Computed values

When S₄V₅ (I4/m, no. 87) is calculated with DFT-LDA, the density is 5.33 g cm⁻³, the energy above the convex hull of competing phases is -66 meV/atom and the electronic density of states at the Fermi level N(EF) is 0.59 per eV per atom. When Pd₅S₈ (F-43m, no. 216) is calculated with r2SCAN meta-GGA, the density is 5.23 g cm⁻³, the energy above the convex hull of competing phases is 109 meV/atom, the cohesive energy is 3.67 eV per atom and the electronic density of states at the Fermi level N(EF) is 0.08 per eV per atom. When lithium monosilicide(211) surface (I4₁/a, no. 88) is calculated with r2SCAN meta-GGA, the γ_surf is 0.75 J/m^2. We ran r2SCAN+rVV10 on BiO₄Sc (I4₁md, no. 109) and found that its density is 6.85 g cm⁻³, its energy above the convex hull of competing phases is 40 meV/atom and its cohesive energy is 5.21 eV per atom.